Calculations on a (110)-oriented CaAu surface in #62 with PBE yield an electron work function of 3.08 eV.